Simulation summary

Within DFT-r2SCAN, CaB₆O₁₀ (space group P2₁/c) is found to have an electron density of states mass of 0.66 m_e, an effective density of conduction states at 300 K of 1.3e+19 per cm³, a distance to the next conduction band of 0.72 eV, a hole mass of 13 m_e, a hole density of states mass of 13 m_e and an effective density of valence states at 300 K of 1.2e+21 per cm³.
Within DFT-r2SCAN, LaIrPH (space group P4/nmm) is found to have a field gradient Vzz (H) of 0.01 ×10²¹ V/m².
Within r2SCAN+rVV10, La₆Bi₅Se (space group C2/m) is found to have a formation energy of -1.5 eV/atom.
Within r2SCAN+rVV10, Cs₃In₂I₅Br₂ (space group I4/mmm) is found to have a colour CIELAB (L*) of 39, a colour CIELAB (a*) of -7, a colour CIELAB (b*) of -2 and a colour CIELAB (C*) of 7.